formula & case & functional & height of Zn above the clean surface's top atoms [Å] & displacement of Zn from the lattice site [Å] & distance from Zn to the nearest Si [Å] & distance from Zn to the nearest Zr [Å] & Bader charge of Zn [e] & largest displacement of a host atom [Å] \\
\hline
one Zn-for-Si substitution 0.4 Å deep in ZrSi$_{2}$(021) with Si termination & axes c < a < b & rev-vdW-DF2 & -0.58 & 0.25 & 2.51 & 2.82 & -0.20 & 0.10 \\